With rev-vdW-DF2, we obtain for the reaction MoO((CH3)3CN)* → Mo((CH3)3CN)* + O* on Mo(111) a r(Mo···O) of the scissile bond in the transition structure of 2.94 Å, a rigid-slab imaginary frequency at the first-order saddle point, given as a positive number of 64 cm⁻¹, a net Bader charge of the adsorbate at the transition state of -1.44 e and a ZPE difference between transition state and initial state of -0.01 eV.
With rev-vdW-DF2, we obtain for MoOCl(ads) → MoCl(ads) + O(ads) on hexagonal MoSi2(10-11) (Si termination) a r(Mo···O) of the scissile bond in the transition structure of 2.73 Å, a rigid-slab imaginary frequency at the first-order saddle point, given as a positive number of 128 cm⁻¹, a net Bader charge of the adsorbate at the transition state of -1.44 e and a ZPE difference between transition state and initial state of -0.02 eV.